DFT results

r²SCAN gives a Cl interstitial in 4H-SiC (in the lowest-energy configuration along its migration path) (remark: not checked against measurements) a lowest eigenvalue of the elastic dipole tensor in charge state +1, with the Fermi level at the VBM (positive for lattice expansion) of 11.7 eV, a middle eigenvalue of the elastic dipole tensor, charge state +1, EF at the valence band maximum (positive for lattice expansion) of 16.9 eV and a largest principal value of the elastic dipole tensor in charge state +1 with the Fermi level at the VBM (positive for lattice expansion) of 43.3 eV.

HSE06 (relaxed in HSE06) + transition-state theory with r2SCAN prefactors predicts that an O vacancy in amorphous In-Zn oxide (In:Zn = 5:1) (174-atom sample no. 6) (remark: a learned potential made the glass; not checked against measurements) has a log10 D (cm²/s) at 100 °C, q = +2 of -18.0, a log10 D (cm²/s) at 200 °C, q = +2 of -14.4, a log10 D (cm²/s) at 300 °C, q = +2 of -12.0 and a log10 D (cm²/s) at 400 °C, q = +2 of -10.4.

r2SCAN+rVV10 gives the band of the Ge-H stretch of GeH bonded to Ge and two Si (one mode per cell) at the reacting site after the step Si-H* + HfCl4 → Si-HfCl3* + HCl on Si₀.₅Ge₀.₅(100)-(2×1):H (one H bonded to each dimer atom) (1.2 nm² surface cell) (remark: not checked against measurements; this method's intensities are noisy on Si and Ge, and weak ones by twofold or more; one random arrangement of the alloy; the product may have lower forms) an infrared intensity per cell for polarization perpendicular to the surface of 14 km/mol.

HSE06 on r2SCAN+rVV10 geometries predicts that antipolar orthorhombic (Pbca) ZrO2 with Y on 6.25% of the cation sites, compensating vacancies on 1.56% of the O sites and uncompensated vacancies on 1.56% of the O sites (stress-free, one quasi-random Zr30Y2O62 cell) (remark: not checked against measurements) has an E − E_Pca2_1 of -1.6 meV per formula unit.